- C14 Laves phase NbFe2, Hf at the Nb position (HfNb), 25% Hf: PBEsol (remark: doubtful) density of states within about 0.4 eV of the Fermi level 1.286 states/eV per atom, spin polarisation near the Fermi level -0.49 %, net spin moment of the cell 1.888 μB, largest spin moment on one atom 0.908 μB
- Ge in #141, neutral monovacancy (VGe), under +0.5% of biaxial strain in the (001) plane, 32-atom cell: PBEsol mean outward shift of the defect site's first shell of neighbours -0.382 Å, largest shift of a host atom 0.385 Å
- Ca4Si6BC in #146: PET-MAD-S 1.6 (machine-learned potential) energy of formation -0.26 eV per atom
- LiBiCl2Br2 in #65, two-dimensional crystal, 1 layer: PBEsol+D3(BJ) calculated smallest direct gap 3.238 eV
- Ga3P2Sb in #156: PBE calculated gap between filled and empty levels 0.000 eV
- Janus SnSSe in P3m1, sheet, 2 layers: PBEsol+D3 (remark: doubtful) electron affinity 5.94 eV
- Cd4SSe3 in #25: PBE0 calculated band gap 2.43 eV
- Ti2PtNiSi2 in #31, (100) surface, 7.4 Å film: r2SCAN+rVV10 density of states within about 0.2 eV of the Fermi level 0.731 states/eV per atom